| crystal | space group | system | method | remark | highest-frequency Γ mode without LO–TO splitting [cm⁻¹] |
|---|---|---|---|---|---|
| CsScC2S6 | R-3, #148 | on the lattice of CsAlC2S6 | DFT-PBEsol | without LO-TO splitting | 915 |